InGa2Al2As5 in #8 by PET-OMat-S (machine-learned potential) → E_f -0.36 eV/atom
Cu2GeSSe2 in #36 by LDA (remark: doubtful: it includes the strain energy of another functional's geometry) → E_f -0.27 eV/atom
KRb3Tl4S4 in #156 by PBEsol → E_f -0.70 eV/atom
Cd2Cu in #123 by HSE06 (remark: doubtful: it includes the strain energy of another functional's geometry) → E_f 0.00 eV/atom
CaGeIn4O8 in R3m by LDA → E_f -1.91 eV/atom
Mg3CdPt4In4 in #215 by PBEsol → E_f -0.51 eV/atom
CaCoMnGe2 in #119 by RPA@PBEsol (remark: doubtful: it includes the strain energy of another functional's geometry) → E_f -0.40 eV/atom
YCu2Sn in #225 by HSE06 → E_f -0.45 eV/atom
Ta2TiAl9 in Fmmm by optB88-vdW → E_f -0.36 eV/atom
BaFe2SbAs in #107 by PET-OMat-S (machine-learned potential) → E_f -0.37 eV/atom
Pb3HgSe2Te2 in #156 by MS2 (remark: doubtful: it includes the strain energy of another functional's geometry) → E_f -0.20 eV/atom
Hg3S2Se in #36 by PET-OMat-S+D3(BJ) (machine-learned potential) → E_f -0.18 eV/atom